First-principles data

Zr2NbH6 (Immm, no. 71) / r2SCAN meta-GGA (remark: the crystal is unstable) / energy cost of H2 loss 0.26 eV per molecule
NiPdGe2 (P21/m) / PBEsol+DMFT at 600 K with a fixed double counting, paramagnetic / energy gap from paramagnetic DMFT 0.0 eV / mass enhancement m*/m from DFT+DMFT 1.12 / γ per formula unit (DMFT) 3.6 mJ/(mol K²) / largest instantaneous local magnetic moment along one axis from DMFT 0.99 Bohr magnetons / largest PM-state long-lived site magnetic moment along one axis calculated with DMFT 0.05 Bohr magnetons